DFT results

K3Pb2US6 in C2/m
functional: r2SCAN+rVV10
electrons per atom (filled shells, K 3p): 6.0
band centre from the valence band top (filled shells, K 3p): -13.25 eV
electrons per atom (filled shells, Pb 6s): 1.9
band centre from the valence band top (filled shells, Pb 6s): -6.40 eV
electrons per atom (filled shells, Pb 6p): 1.5
electrons per atom (filled shells, U 6d): 2.6

triclinic C21H13CdNO4 in P-1
functional: r2SCAN+rVV10
mean electron mass: 10.00 electron masses

tetragonal OsOCl3 in P4_2/mnm
functional: r2SCAN+rVV10
net moment: 0.00 μB per atom

rhombohedral Cs2Rb2ZnAs2 in R-3m
functional: r2SCAN+rVV10
hole mass (in the ab plane): 1.9 m_e
hole mass (along c): 1.2 m_e

tetragonal SrMgBi2 in I4/mmm
functional: r2SCAN+rVV10
wavelength (dip in reflectance): 690 nm
reflectance (dip in reflectance): 21 %

triclinic C23H24Cl2CoN5O2P in P1
functional: r2SCAN+rVV10 shifted to the HSE06 gap
onset of direct absorption at 1 per μm: 3.86 eV
theoretical onset above band gap: 0.00 eV
onset of direct absorption at 10 per μm: 5.06 eV
direct absorption at 589 nm: 0.00 per μm
efficiency of an ideal solar cell 0.5 μm thick by direct absorption: 0.1 %

monoclinic HgGaCl3 in P2_1
functional: r2SCAN+rVV10
field gradient Vzz (Ga): 7.09 ×10²¹ V/m²
field gradient's asymmetry (Ga): 0.63
quadrupole coupling size (Ga): 29.3 MHz
highest NQR line (Ga): 15.6 MHz

C8H16BaN4O9S2 in P-1
functional: r2SCAN+rVV10
mean Bader basin volume (Ba): 24.6 Å³
mean Bader basin volume (C): 7.7 Å³
mean Bader basin volume (O): 17.2 Å³
mean Bader basin volume (N): 12.8 Å³
mean Bader basin volume (H): 2.5 Å³
mean Bader basin volume (S): 30.1 Å³

monoclinic C2HCsN8 in Pc
functional: r2SCAN+rVV10
hole mass (along a): 3.9 m_e

tetragonal MoCr8 in I4/mmm
functional: HSE06
theoretical band gap: 0.00 eV

cubic SrAg3Ni4O12 in Im-3
functional: r2SCAN+U
field gradient Vzz (Ag): -7.58 ×10²¹ V/m²
field gradient's asymmetry (Ag): 0.25
field gradient Vzz (Sr): 0.00 ×10²¹ V/m²
field gradient Vzz (Ni): -1.26 ×10²¹ V/m²
field gradient's asymmetry (Ni): 0.00
quadrupole coupling size (Ni): 4.95 MHz

HfFeIrGa in F-43m
functional: r2SCAN
net moment: 0.00 μB per atom